Simulation summary

[VASP (PBE) with frozen cores] W deformed by −0.6% (glide) and +1% (normal): unstable stacking energy γus = 2.05 J/m^2, (C_11 − C_12)/2 = 156 GPa, Peierls stress σP = 1.23 GPa